First-principles data

Q: What does HSE06 on r2SCAN geometries give for an O atom (bonded to 2 In and 1 Zn; 3.41 Å from the defect) at interstitial H (charge -1; as H on metal; nearest metals In at 1.8 Å, Ga at 2.7 Å, Zn at 2.8 Å, Ga at 3.1 Å and In at 3.3 Å) in low-density a-InGaZnO4 (ρ = 4.75 g/cm³) (remark: such values missed their lab check; a learned potential made the glass; usually not the lowest form at this charge)?
A: The ¹⁷O quadrupolar coupling constant C_Q is 5.54 MHz.

Q: What does ωB97M-V//r2SCAN+rVV10 give for the reaction O-MoOCl3* + H2O → O-MoOCl2(OH)* + HCl (co-reactant's ligand exchange; following O-H* + MoOCl4 → O-MoOCl3* + HCl; the grafted Mo is bonded to one O of the surface) on α-cristobalite SiO2(101) with 4.9 single Si-OH groups per nm² (slab model with a 1.63 nm² lateral cell) (remark: not checked against measurements)?
A: The adsorption energy before reaction (negative if bound) is -0.89 eV, the E(separated products) − E(separated reactants) is 0.27 eV, the overall reaction energy at the best site found, separated reactants to separated products is -0.15 eV, the ΔE_rxn from the separated reactants to the adsorbed products, prior to desorption is -0.18 eV and the product desorption energy is 0.46 eV.

Task: estimate the RPBE//r2SCAN+rVV10 result for the etch step *HfF5 + HCl(g) → *HfF5-Cl + H (on 1 F) (HCl splitting its H-Cl bond) on fluorinated m-HfO2(-111), F areal density 18.3 × 10¹⁴ cm⁻² (periodic surface cell, 1.31 nm² in area) (remark: not checked against measurements; other bonds change too; the product isn't quite the equation's; the surface is metastable, as it has a lower form).
Answer: reverse barrier 0.40 eV

Q: What does r2SCAN on r2SCAN+rVV10 geometries give for a Si atom (bonded to 3 H and N, and to 2 Mo of the surface) of intact adsorbed trisilylamine on bare Mo(110) (coverage 0.89 per nm²) (remark: partly dissociated, with a bond stretched by over 18%; at best metastable, as a reacted form is lower)?
A: The Si Bader charge (ground state) is 1.98 e, the Bader atomic charge q(Si) in the core-hole final state, hole charge counted is 1.05 e and the screening electrons gained by the adsorbate with the core hole (Bader count, which overstates charge transfer) is 1.02.